First-principles data

At the r2SCAN+rVV10 level, the reaction Si-O + NH3 → Si-NH2 + H-O of one molecule with one Si-O bond in amorphous SiO2 of low density (at one 1.63 Å bond picked as typical, with the attacked Si bonded to 4 O, and the leaving O to 2 Si at an angle of 136° to the bond, with the molecule beside it, before it reacts) (remark: the glass is a bond-switching model) shows a r(Si_attacked–O_leaving) of 1.67 Å, a distance between the attacked Si and the N of the molecule of 2.05 Å, a N(molecule)–H(transferred) distance of 1.02 Å and an interatomic distance between the departing O and the migrating H of 2.66 Å.
At the r2SCAN+rVV10 level, the reaction Si-O + NH3 → Si-NH2 + H-O of one molecule with one Si-O bond in amorphous TiSi2O6 (at one 1.6 Å bond picked as typical, with the attacked Si bonded to 4 O, and the leaving O to 1 Si and 2 Ti at angles of 100° and 151° to the bond, with the molecule beside it, before it reacts) (remark: a learned potential made the glass; other bonds change too) shows a r(Si_attacked–O_leaving) of 1.61 Å, a distance between the attacked Si and the N of the molecule of 3.11 Å, a N(molecule)–H(transferred) distance of 1.02 Å and an interatomic distance between the departing O and the migrating H of 2.57 Å.
At the r2SCAN+rVV10 level, the reaction Si-O + H2S → Si-SH + H-O of one molecule with one Si-O bond in porous methylated silica glass (SiCOH) containing two CH3 groups per three Si (modeled by Si27C18O45H54) (at one 1.63 Å bond picked as typical, with the attacked Si bonded to 3 O and 1 C, and the leaving O to 2 Si at an angle of 143° to the bond, at the transition state) (remark: the glass is a bond-switching model) shows a r(Si_attacked–O_leaving) of 2.09 Å, a distance between the attacked Si and the S of the molecule of 2.35 Å, a S(molecule)–H(transferred) distance of 2.08 Å and an interatomic distance between the departing O and the migrating H of 1.00 Å.